Formula; Symmetry; Method; Magnetic moment per atom [Bohr magnetons per atom]
NiO; P6_3/mmc; HSE03; 0.0